DFT results

antipolar orthorhombic (Pbca) ZrO2 with La on 6.25% of the cation sites and compensating vacancies on 1.56% of the O sites, with the dopants filling adjacent cation planes in turn, normal to the polar phase's c axis, stress-free, Zr30La2O63 cell by r2SCAN+rVV10 -> ECN(La) 6.1, mean La bond length 2.365 Å, ECN(Zr) 6.8, mean Zr bond length 2.150 Å, ECN(O) 3.4, mean O bond length 2.154 Å